Simulation summary

## wurtzite aluminum nitride [P6_3mc], gold substituting for aluminum, total magnetic moment 2 μB for q = +2 and 3 μB for q = +1
DD-r2SCAN results
remark: such values missed their lab check
vertical emission energy for radiative capture of an electron by the defect in charge state +2: 5.44 eV
Franck-Condon photoionization energy for hole release from charge +2: 1.21 eV

## alpha-quartz silica, complex formed by an interstitial copper atom and carbon substituting for oxygen, total magnetic moment 2 μB for q = +1 and 1 μB for q = 0
r2SCAN results
remark: the spin is unsure; this method missed its lab check
(+1/0) level relative to the valence band maximum: 2.30 eV
(+1/0) level's depth below the conduction band minimum: 4.31 eV

## gas-phase dissociation SeH(NEt2)⁺ → Se(NEt2)⁺ + H
ωB97M-V//ωB97X-D3(BJ) results
remark: not checked against measurements; the ion is at best metastable
reaction energy for dissociation at 0 K: 2.73 eV

## reaction Ir(CO)2* → Ir(CO)* + CO* on Si-terminated IrSi(011) (axes b < a < c) precovered with 15.3 Si per nm², 1.57 nm² of surface per periodic cell
harmonic transition-state theory on r2SCAN+rVV10//rev-vdW-DF2 results
remark: the same calculation in rev-vdW-DF2 missed its lab check on clean surfaces' barriers; the surface itself rearranges; the layer rearranges into a lower form than its reference; an adsorbed state may be short-lived; the barrier may be too high, as the path starts above the reactants' lowest state; the layer is metastable
log10 of the forward rate constant in s⁻¹ at 200 °C: 1.5
log10 of the forward rate constant in s⁻¹ at 300 °C: 3.4
log10 of the forward rate constant in s⁻¹ at 400 °C: 4.7
log10 kb (s⁻¹ per site, unit coverages) at 300 °C: 6.2

## monoclinic (P21/c) Hf0.5Zr0.5O2 with N on 1.56% of the anion sites and F on 1.56% of the anion sites, cell and ions relaxed to zero stress, single Hf16Zr16O62NF SQS cell
PBEsol results
remark: not checked against measurements
relative energy with respect to the ferroelectric Pca2_1 phase: -58.6 meV per formula unit

## Se-site-doped ZnSe (F-43m) with 3.4×10²⁰ Br atoms per cm³ (1.56% of that sublattice), neutral dopants in a periodic supercell, undoped r2SCAN lattice parameters, without SOC
r2SCAN results
remark: the same calculation in HSE06 missed its lab check
calculated ΔEg on doping (host-like band edges): -0.014 eV

## h-boron nitride [P6_3/mmc], complex formed by beryllium substituting for boron and aluminum substituting for boron, at the measured lattice, charge +1, spin 1, about C1 symmetry, nucleus: Al with 4 N at 1.77 to 2.01 Å, part of the defect, 1.79 Å from the atom with the most spin
HSE06 results
remark: the isotropic part lacks core polarization
aluminum-27 A-tensor principal value closest to zero: -19.6 MHz
intermediate-magnitude principal component of A(²⁷Al): -25.0 MHz
²⁷Al principal hyperfine constant Aii (largest in magnitude): -25.9 MHz

## gas-phase reaction SiF2(OH)2 + H2O → SiF(OH)3 + HF
PBE0-D3(BJ)//ωB97X-D3(BJ) results
remark: the same calculation in ωB97M-V missed its lab check on activation energies
enthalpy of the singlet transition state relative to the separated reactants at 298 K: 80.0 kJ mol⁻¹

## Si(100)-(2×1) surface with one NH2 and one H per dimer (all NH2 on the same side of the dimer row), etch step (*Si)2(*SiH)Si(NH2) + HCl(g) → (*Si)2(*SiH)SiCl + NH3(g) (HCl replacing NH2), computational cell spanning 1.18 nm² in the surface plane
rev-vdW-DF2//r2SCAN+rVV10 results
remark: not checked against measurements; a proton is already shared or passed in the adsorbed state
ΔE_ads prior to reaction (< 0 when bound): -0.89 eV

## In-site-doped InAs (F-43m) with 5.6×10²⁰ Pb atoms per cm³ (3.12% of that sublattice), neutral dopants in a periodic supercell, lattice constants fixed at the undoped r2SCAN+rVV10 values, without SOC
r2SCAN results
remark: not checked against measurements; the doped cell's gap is inverted; its carriers are neither clearly free nor bound
dopant-induced energy shift of the lowest level arising from conduction-band-edge splitting in the majority-spin channel: -0.154 eV
share of spectral weight held by the lowest level resulting from the splitting of the majority-spin CBM: 88 %
change in energy on doping of the second-lowest component of the split majority-spin conduction band edge: 0.578 eV
spectral weight of the second-lowest CBM-derived level (majority spin): 11 %

## reaction SiH(CH3)3(g) → SiC(s) + H2(g) + 2 CH4(g)
RPBE//rev-vdW-DF2 results
remark: not checked against measurements
electronic energy of reaction: -0.05 eV
Gibbs free energy change at 200 °C for gaseous reactants and products each at 1 bar: -1.16 eV
Gibbs free energy change at 300 °C for gaseous reactants and products each at 1 bar: -1.35 eV
Gibbs free energy change at 400 °C for gaseous reactants and products each at 1 bar: -1.54 eV

## amorphous In-Zn oxide (In:Zn = 1:3), O atom (bonded to 1 In and 3 Zn; 3.38 Å from the defect) at an O vacancy holding one H (charge +1; as H on metal; the missing O was bonded to 1 In and 3 Zn; nearest metals Zn at 1.8 Å, Zn at 2.0 Å, In at 2.4 Å, Zn at 2.5 Å and Zn at 3.0 Å)
r2SCAN results
remark: not checked against measurements; a learned potential made the glass; without the cell's charged background, about 0.2 eV higher per unit of positive charge; with the core hole its sign may differ
initial-state contribution to the O 1s binding energy shift from the average over O atoms in the defect-free film: 0.50 eV
ΔEB(O 1s, initial state) with respect to the same site in the defect-free cell: 0.30 eV